{"compound": "cubic CdHF", "space_group": "F-43m, no. 216", "method": "PW91", "mean electronic dielectric constant ε∞": 4.850, "directionally averaged long-wavelength refractive index": 2.202, "Δn (ne − no)": 0.000}